Calculated properties

reaction Pt(CH2)(CH3)2(Cp)* → Pt(CH3)2(Cp)* + CH2* on Si-terminated PtSi(011) (axes b < a < c)
functional: rev-vdW-DF2
Pt-C separation at the saddle point for the dissociating bond: 3.47 Å
magnitude of the imaginary vibrational wavenumber at the saddle point, slab kept rigid: 124 cm⁻¹
q_ads(TS), net Bader charge: -1.92 e
ZPE correction to the forward barrier: -0.07 eV